Calculated properties

We ran r2SCAN+rVV10 shifted to the HSE06 gap on AgNaGeBr4 in Imma and found that its n∞ is 2.11, its electronic dielectric constant is 4.45, its real part of the complex refractive index at 589 nm is 2.22, its optical birefringence (λ → ∞) is 0.045, its birefringence at a wavelength of 589 nm is 0.048 and its νd is 13. When Rb2LiAlP2 in Ibam is calculated with r2SCAN+rVV10 shifted to the HSE06 gap, the n∞ is 2.42, the electronic dielectric constant is 5.86, the real part of the complex refractive index at 589 nm is 2.64, the optical birefringence (λ → ∞) is 0.089, the birefringence at a wavelength of 589 nm is 0.119 and the νd is 7.8. We ran r2SCAN shifted to the HSE06 gap with spin–orbit coupling on Fr4BeBi2 in R-3m and found that its n∞ is 2.54, its electronic dielectric constant is 6.46, its real part of the complex refractive index at 589 nm is 3.02, its optical birefringence (λ → ∞) is 0.293, its birefringence at a wavelength of 589 nm is 0.869 and its direct absorption edge (α = 1 μm⁻¹) is 1.32 eV. We ran r2SCAN shifted to the HSE06 gap on NpPO4F in P2_1/c and found that its n∞ is 1.76, its electronic dielectric constant is 3.10, its real part of the complex refractive index at 589 nm is 1.79, its optical birefringence (λ → ∞) is 0.064, its birefringence at a wavelength of 589 nm is 0.069 and its νd is 37.